We ran TASK on a C vacancy near the SiO2/4H-SiC(1-100) interface (on the 4H-SiC side, 3.8 Å from interface 2, site with 4 Si nearest neighbors) (remark: one site in one model; the same calculation in HSE06 missed its lab check) and found that its effective U for charge state +1 is 0.12 eV, its effective U for charge state 0 is 1.29 eV and its effective U for charge state -1 is -0.24 eV.
We ran r²SCAN on near-interface N_O in an a-HfO2/a-InGaZn4O7 stack (within a-HfO2, 0.7 Å beyond interface 2, first shell of 3 Hf) (remark: one site in one model; the defect moves or rebonds away from this site; includes a wider rearrangement of the stack; not converged with the cell's size; its depth differs with its charge; the same calculation in HSE06 missed its lab check) and found that its effective U for charge state +4 is 0.68 eV and its effective U for charge state +3 is -0.37 eV.
When oxygen interstitial close to the amorphous HfO2/amorphous In3GaZn2O8 interface (distance to interface 1 = 5.1 Å, in a-HfO2, local coordination 2 Hf + 1 O at q = 0, 3 Hf at q = -2) is calculated with HISS (remark: one site in one model; includes a wider rearrangement of the stack; the same calculation in HSE06 missed its lab check), the effective U for charge state -1 is -0.49 eV.
We ran HSE on oxygen interstitial close to the amorphous Al2O3/amorphous In3GaZn2O8 interface (6.2 Å from interface 2 inside amorphous In3GaZn2O8, coordinated by 1 In + 2 O in the +2 charge state and by 2 In + 1 Zn in the -2 state) (remark: one site in one model; the defect moves or rebonds away from this site; not converged with the cell's size; its depth differs with its charge; this method missed its lab check) and found that its effective U for charge state -1 is -0.63 eV.
We ran HSE on a Ga vacancy near the interface of SiO2 on the polar faces of Al0.25Ga0.75N (3.9 Å into the Al0.25Ga0.75N from interface 2, the N face, (000-1), of Al0.25Ga0.75N against SiO2, at a site bonded to 4 N) (remark: one site in one model; the defect moves or rebonds away from this site; a broken-symmetry spin state; this method missed its lab check) and found that its effective U for charge state +1 is -1.07 eV.